Simulation summary

HSE06 ΔSCF on r²SCAN geometries run on zinc-blende indium monophosphide in F-43m, point defect Ti_In, charge +1, atom: In with 4 P at 2.55 to 2.61 Å, 4.2 Å from the defect (remark: such values missed their lab check, which had only other elements; one k-point can split like atoms by about 0.3 eV) finished: core-level In 3d binding-energy shift (relative to the perfect crystal) = 0.29 eV